{"formula": "wurtzite AlN", "sg": "P63mc", "case": "Li on Al's site next to Si on Al's site", "xc": "HSE06", "remark": "another spin is within 0.1 eV", "net spin moment (charge +1) [μB]": 0}
{"formula": "wurtzite gallium(III) nitride", "sg": "P63mc, No. 186", "case": "complex of gallium-site boron and nitrogen-site fluorine (B_Ga–F_N)", "xc": "HSE06", "net spin moment (charge +2) [μB]": 0, "net spin moment (charge 0) [μB]": 0}
{"formula": "HZO (HfZrO4)", "sg": "Pc, No. 7", "case": "complex of hafnium-site aluminum and zirconium-site lanthanum (Al_Hf–La_Zr), an ordered alloy", "xc": "HSE06", "remark": "Al_Hf–La_Zr can rearrange into a lower defect", "net spin moment (charge -2) [μB]": 0}
{"formula": "cubic diamond (carbon)", "case": "complex of nitrogen at a substitutional site and nitrogen at a substitutional site (N_C–N_C)", "xc": "HSE06", "net spin moment (charge +1) [μB]": 1, "net spin moment (charge 0) [μB]": 0}
{"formula": "CuAu-I ordered GaInAs2", "case": "complex of indium-site silicon and indium-site tin (Si_In–Sn_In), an ordered alloy", "xc": "HSE06", "net spin moment (charge +2) [μB]": 0}
{"formula": "baddeleyite-type hafnia", "case": "complex of hafnium-site aluminum and oxygen-site sulfur (Al_Hf–S_O)", "xc": "HSE06", "remark": "the host may rearrange around Al_Hf–S_O(+5); Al_Hf–S_O(+5) may not be converged; a level of Al_Hf–S_O may be missing", "net spin moment (charge +5) [μB]": 0}
{"formula": "4H-silicon carbide", "case": "complex of carbon-site boron and silicon-site beryllium (B_C–Be_Si)", "xc": "HSE06", "remark": "B_C–Be_Si(+3) can rearrange into a lower defect; B_C–Be_Si can rearrange into a lower defect", "net spin moment (charge +3) [μB]": 0}
{"formula": "alpha-quartz germania", "case": "oxygen-site sulfur (S_O)", "xc": "HSE06", "net spin moment (charge +1) [μB]": 1, "net spin moment (charge 0) [μB]": 0}